DFT results

* (110) RuAl with 1.0 Cl nm⁻² on its terrace, etch step *RuCl2 + *Cl → RuCl3(g) (the Ru is an adatom, and takes Cl from the terrace), 1.00 nm² cell: r2SCAN+rVV10 (remark: r2SCAN+rVV10's magnetism here may be an artefact; the open-shell product is less sure) ΔE<sub>ZPE</sub> for the reaction to the separated products -0.04 eV
* bare Si0.5Ge0.5(100), with buckled dimers (p(2×2)), surface Ge atom (bonded to 2 Ge and Si, and to O and Ru of the adsorbate; 2.7 Å below the adsorbate-free surface's top heavy atom) beside reacted RuO4 (split into ORu (on Ge and Si), 2 × O (on Ge and Si) and O (on Si)), coverage 0.82 per nm²: r2SCAN on r2SCAN+rVV10 geometries (remark: one random arrangement of the alloy; other products may be lower) ground-state Bader charge of Ge 0.53 e, atoms-in-molecules (AIM) charge on Ge with the core vacancy present and its charge counted 0.34 e